Simulation summary

α-cristobalite SiO2(101) with 4.9 single silanols per nm², band of the Si-O stretch of OH bonded to Si (mixed with the bend of OH bonded to Si; motion of the slab's own bonds; 8 modes per cell) at the reacting site before the step O-H* + SiMe3Cl → O-SiMe2Cl* + CH4, 1.6 nm² cell by PBEsol (remark: not checked against measurements; rough, from few k-points) -> infrared intensity per cell, sum of the two in-plane polarizations 960 km/mol